ordered Sn₀.₅Ge₀.₅Te (P4/mmm), (100)-plane biaxial strain: +2%; RPBE; elastic strain energy: 6.164 meV atom⁻¹; ⟨σ∥⟩ (tension positive): 1.608 GPa
tiemannite (HgSe), (111)-plane biaxial strain: +1.2%; DFT-PBEsol; elastic strain energy: 1.878 meV atom⁻¹; ⟨σ∥⟩ (tension positive): 0.991 GPa
RuCo₂NiSi₈ (P2/m), (001)-plane biaxial strain: -0.5%; GFN1-xTB (tight binding); elastic strain energy: 0.350 meV atom⁻¹; ⟨σ∥⟩ (tension positive): -0.630 GPa
WP (P6̄m2), +3% equibiaxial strain in (0001), other strain components zero; PET-OMat-S (machine-learned potential); elastic strain energy: 36.10 meV atom⁻¹; ⟨σ∥⟩ (tension positive): 12.35 GPa
O1-NiO2 (P-3m1), -0.75% biaxial strain in the (0001) plane; DFT (LDA); elastic strain energy: 1.523 meV atom⁻¹; ⟨σ∥⟩ (tension positive): -3.612 GPa
SiO₂ (Pna2₁), [001] axis strained uniaxially by -0.8%; DFT-PBEsol; elastic strain energy: 0.183 meV atom⁻¹; σ_uniaxial (tensile > 0): -0.480 GPa
CdHgZn₂S₄ (P3m1), (0001)-plane biaxial strain: +1%; Stillinger-Weber (force field); elastic strain energy: 2.005 meV atom⁻¹; ⟨σ∥⟩ (tension positive): 1.421 GPa
cubic CsTlCl₃ (Fm3̄m), [111] axis strained uniaxially by -1.5%; SevenNet-0 (machine-learned potential); elastic strain energy: 0.193 meV atom⁻¹; σ_uniaxial (tensile > 0): -0.114 GPa
cubic BaZrO₃ (Pm3̄m), [110] axis strained uniaxially by -1.6%; vdW-DF-cx; elastic strain energy: 2.828 meV atom⁻¹; σ_uniaxial (tensile > 0): -3.878 GPa
Mg₂ZnO₃ (P3̄m1), -2.4% equibiaxial strain in (0001), other strain components zero; rigid-ion Morse (force field); elastic strain energy: 15.34 meV atom⁻¹; ⟨σ∥⟩ (tension positive): -11.60 GPa
ordered W₀.₅Mo₀.₅Te₂ (P6̄m2), shear strain of +2.4% between the [11̄00] and [0001] directions; rev-vdW-DF2; elastic strain energy: 0.947 meV atom⁻¹; shearing stress: 0.490 GPa
V₂Se₈I (I422), +1.5% [110] uniaxial strain, lateral dimensions fixed; DFT-PBE; elastic strain energy: 0.273 meV atom⁻¹; σ_uniaxial (tensile > 0): 0.300 GPa
Ta₅Ti₂Ru₇ (P4/mmm), (001)-plane biaxial strain: -0.75%; PET-OMat-S (machine-learned potential); elastic strain energy: 1.572 meV atom⁻¹; ⟨σ∥⟩ (tension positive): -2.175 GPa
ordered Ni₃Ge₀.₅Si₀.₅ (P4/mmm), (001)-plane biaxial strain: +2%; DFT-PBEsol; elastic strain energy: 7.694 meV atom⁻¹; ⟨σ∥⟩ (tension positive): 5.641 GPa
Ga₅AlN₆ (Cm), +2.4% equibiaxial strain in (010), other strain components zero; SevenNet-l3i5 (machine-learned potential); elastic strain energy: 17.21 meV atom⁻¹; ⟨σ∥⟩ (tension positive): 9.561 GPa
ordered Sn₀.₅Si₀.₅O₂ (Pc), (001)-plane biaxial strain: -1%; MACE-MPA-0 (machine-learned potential); elastic strain energy: 0.799 meV atom⁻¹; ⟨σ∥⟩ (tension positive): -0.774 GPa
rocksalt HfC (Fm3̄m), (110)-plane biaxial strain: +1.5%; MACE-MPA-0 (machine-learned potential); elastic strain energy: 10.62 meV atom⁻¹; ⟨σ∥⟩ (tension positive): 8.716 GPa
TaNbO₅ (Cm), shear strain of +6.75% between the [100] and [010] directions; DFT-PBEsol; elastic strain energy: 3.708 meV atom⁻¹; shearing stress: 1.283 GPa
tetragonal PtS, (100)-plane biaxial strain: -3%; GFN1-xTB (tight binding); elastic strain energy: 16.97 meV atom⁻¹; ⟨σ∥⟩ (tension positive): -5.136 GPa
GaSbP₆ (R3m), (0001)-plane biaxial strain: -2%; PET-OMAD-S (machine-learned potential); elastic strain energy: 6.020 meV atom⁻¹; ⟨σ∥⟩ (tension positive): -2.539 GPa
PbGe₅ (C2/m), [100] axis strained uniaxially by +3%; DFT-PBE (remark: doubtful); elastic strain energy: 5.401 meV atom⁻¹
monoclinic ZrO₂ (P2₁/c), [001] axis strained uniaxially by -1%; DFT (LDA); elastic strain energy: 0.683 meV atom⁻¹; σ_uniaxial (tensile > 0): -1.558 GPa
ordered Mg₀.₅Cd₀.₅F₂ (Cmmm), (010)-plane biaxial strain: -3%; DFT-PBEsol; elastic strain energy: 21.11 meV atom⁻¹; ⟨σ∥⟩ (tension positive): -8.649 GPa
Ti₃Co₂NiSi₃ (Amm2), [100] axis strained uniaxially by -3%; PET-OMat-S (machine-learned potential); elastic strain energy: 5.316 meV atom⁻¹; σ_uniaxial (tensile > 0): -4.169 GPa
Cu2O (Pn-3m), +1% uniaxial strain along [111]; PET-OMat-S (machine-learned potential); elastic strain energy: 0.042 meV atom⁻¹; σ_uniaxial (tensile > 0): 0.042 GPa
GaAl2B3N6 (Cm), -0.75% uniaxial strain along [010]; PBE+D3(BJ); elastic strain energy: 1.033 meV atom⁻¹; σ_uniaxial (tensile > 0): -4.700 GPa
Al₂SnO₅ (Cmcm), (001)-plane biaxial strain: +0.8%; rigid-ion Morse (force field); elastic strain energy: 1.466 meV atom⁻¹; ⟨σ∥⟩ (tension positive): 2.722 GPa
hexagonal BN, [112̄0] axis strained uniaxially by +2%; rev-vdW-DF2; elastic strain energy: 8.948 meV atom⁻¹; σ_uniaxial (tensile > 0): 15.87 GPa
RhPt₂Pd₂Au₃ (P2/m), (001)-plane biaxial strain: -1%; PET-OMat-S (machine-learned potential); elastic strain energy: 2.644 meV atom⁻¹; ⟨σ∥⟩ (tension positive): -2.689 GPa
ordered SrS₀.₂₅Se₀.₇₅ (R3̄m), +1% [112̄0] uniaxial strain, lateral dimensions fixed; PET-OMat-S (machine-learned potential); elastic strain energy: 0.733 meV atom⁻¹; σ_uniaxial (tensile > 0): 0.752 GPa
ZrTiGeSi₃ (C2), (001)-plane biaxial strain: -1%; SevenNet-0 (machine-learned potential); elastic strain energy: 2.659 meV atom⁻¹; ⟨σ∥⟩ (tension positive): -2.734 GPa
Zn₅Ge (R32), +2.25% equibiaxial strain in (0001), other strain components zero; DFT-PBE (remark: doubtful); elastic strain energy: 8.096 meV atom⁻¹